Calculated properties

crystal; symmetry; case; functional; remark; equilibrium activation energy of diffusion by Mo vacancies, from its most stable site (Mo-rich) [eV]; equilibrium activation energy of diffusion by P vacancies, from its most stable site (Mo-rich) [eV]; equilibrium activation energy of diffusion by Mo vacancies, from its most stable site (P-rich) [eV]; equilibrium activation energy of diffusion by P vacancies, from its most stable site (P-rich) [eV]
MoP; P-6m2; Ir impurity, rich limits set by the pure elements or spontaneous vacancies, ignoring other compounds; r²SCAN; "this method missed its lab check; this route is in doubt"; 5.88; 4.13; 4.47; 8.37